When Hf4N3 (space group R-3m) (under biaxial strain of -1.5% in the (0001) plane) is calculated with r²SCAN, the lattice parameter a is 3.155 Å, the unit-cell edge length c is 31.30 Å, the ρ_calc is 13.95 g cm⁻³, the mean nearest-neighbor separation is 2.232 Å, the shortest N nearest-neighbour distance is 2.209 Å and the maximum distance from N to its first-shell neighbors is 2.268 Å. In experiments on unstrained Hf4N3 (rhombohedral, R-3m), a = 3.214, c = 31.16 Å. We ran mBEEF on AlLi2H5 (space group P4/mmm) and found that its CBM effective mass is 0.67 m₀.